When the Co-Cu compound Co$_{4}$Cu$_{3}$ [#156] is calculated with EAM (force field), the compression modulus is 149 GPa.

When the nickel sulfide NiS [#131] is calculated with GGA-PBEsol, the cell parameter a is 3.276 angstrom and the cell length c is 5.694 angstrom.

When a (010) slab of cobalt boride CoB (~11 Å thick, outermost B replaced by C) is calculated with GGA-PBEsol, the mean distance to the closest neighbouring atom is 1.924 angstrom, the distance between the outermost atomic planes is 8.934 angstrom and the distance from a substituted site to the nearest host atom in the film is 1.811 angstrom.

When zinc-blende GaSb(110) surface [#216] (thickness t = 11.0 Å) is calculated with GGA-PBE, the mean distance to the closest neighbouring atom is 2.675 angstrom, the geometric slab thickness excluding atomic radii is 9.300 angstrom and the min. internuclear distance is 2.656 angstrom.

When WC-type MoC is calculated with GGA-PBE, the DOS within ~0.4 eV of E$_{F}$ is 0.231 states/eV per atom, the free-carrier plasma energy averaged over all directions is 4.154 eV, the intraband plasma frequency ω$_{p}$ (E ∥ ab) is 4.322 eV, the c-axis Drude plasma frequency is 3.794 eV, the direction-averaged ρλ is 16.61 10⁻¹⁶ Ω m² and the basal-plane resistivity scaling figure of merit (ρ$_{0λ}$) is 15.53 10⁻¹⁶ Ω m².

When Sn substituting for Al (Sn$_{\mathrm{Al}}$) (site 1 of 2) in gallium aluminum nitride Ga$_{3}$AlN$_{4}$ [#156] (16.7% Sn doping) is calculated with optB88-vdW (remark: doubtful), the net spin magnetisation per cell is 0.360 Bohr magnetons and the largest on-site spin moment is 0.093 Bohr magnetons.

When the (100) surface plane of vanadium niobium oxide VNbO$_{4}$ [#113] (thickness t = 4.7 Å) is calculated with GGA-PBEsol, the net magnetization is 0.33 μB/atom.

We ran GGA-PBEsol on a neutral Al-on-Sb antisite in InAlNSb [R3m] (28-atom cell) (remark: doubtful) and found that its DOS within ~0.4 eV of E$_{F}$ is 0.211 states/eV per atom.

We ran r2SCAN+rVV10 on Zr substituting for Sc (Zr$_{\mathrm{Sc}}$) in Sc$_{2}$BC$_{2}$ [#139] (on 1 of 10 sublattice sites) and found that its DOS within ~0.4 eV of E$_{F}$ is 0.322 states/eV per atom.

We ran r²SCAN on a neutral vacancy on the S sublattice (V$_{\mathrm{S}}$) in barium sulfide BaS$_{2}$ [#15] (supercell size: 24 atoms, chemical potential limit: S-rich) and found that its ΔE$_{f}$ is 0.96 eV.

When BaSrTiSnO$_{6}$ [#47] is calculated with GGA-PBEsol, the direction-averaged hole mass m$_{h}$ (harmonic mean) is 1.103 m₀.

When a neutral Ca monovacancy (VCa) in CaMgHf₂P₄ [P4/mmm] (32-atom cell, from the pure elements) is calculated with GGA-PBE, the ΔE$_{f}$ is 4.23 eV.

When the (11-20) surface of TiTaSi2 [P-6m2] (4.4 Å film) is calculated with GGA-PBEsol, the work function φ is 3.59 eV.

When a neutral O vacancy (site 4 of 6) in Ga3AlO6 [Cm] (30-atom cell) is calculated with GGA-PBE, the maximum host-atom displacement Δr$_{max}$ is 0.165 angstrom.

We ran rev-vdW-DF2 on α-Hg$_{2}$MoO$_{4}$ [#15] and found that its cell volume per atom is 16.5 A^3/atom.

We ran GGA-PBE on the (100) surface plane of Ru-Cu-Al compound RuCuAl$_{4}$ [#97] (thickness t = 5.9 Å) and found that its work function φ is 4.34 eV.